Calculated properties

1. GaAlO3 [Pna21]: r²SCAN+rVV10 bulk modulus 214 GPa
2. zinc orthosilicate phase IV: r²SCANh magnetization M 0.00 μ_B/atom
3. Fe11VY [Imm2]: r²SCAN+DMFT at 600 K with a fixed double counting, paramagnetic, with an assumed rate for phonons DMFT resistivity at 600 K 92 μΩ cm
4. CoMn2 [Cmcm]: DFT (r2SCAN) D_calc 7.47 g/cm³, energy relative to competing phases 140 meV per atom, cohesive energy of the solid 3.81 eV/atom, Fermi-level density of states 0.42 per eV per atom
5. BiBr2Cl [C2/m]: HSE06+D3 ΔHf -0.86 eV/atom
6. GeNaO5Ta [C2/c]: hybrid DFT (HSE06) calculated smallest direct band-gap energy Eg,dir 5.13 eV
7. Sc8As4Se3 [C2/m]: DFT (r2SCAN) D_calc 4.65 g/cm³, energy relative to competing phases 52 meV per atom, cohesive energy of the solid 5.00 eV/atom, Fermi-level density of states 0.48 per eV per atom
8. Bi2Cs2O5 [Imma]: hybrid DFT (HSE06) calculated E_gap 0.00 eV
9. scheelite-type barium molybdate(VI): Boltzmann equation in r²SCAN fractional contribution of intermode tunnelling to κph at T = 300 K from the phonon Boltzmann equation in r2SCAN 8.97 %, lattice thermal conductivity anisotropy κ_max/κ_min at 300 K (r2SCAN) 1.24, smallest principal value of the lattice thermal conductivity tensor at 300 K calculated with the r²SCAN functional 2.22 W/(m K), mean relative phonon linewidth at 300 K (r2SCAN) 2.4 %, direction-averaged lattice contribution to the thermal conductivity at 300 K from Boltzmann transport theory at the r2SCAN level 2.57 W/(m K)
10. perovskite GaO3Y: DFT (r2SCAN) ΔHf -3.00 eV/atom
11. Mg5Pd6Ag4Si16 [F-43m]: DFT (r2SCAN) bulk modulus 111 GPa
12. NiSi2 [Fm-3m]: r²SCAN, Reuss's bound at 300 K r2SCAN Reuss-averaged bulk modulus at 300 K 154.7 GPa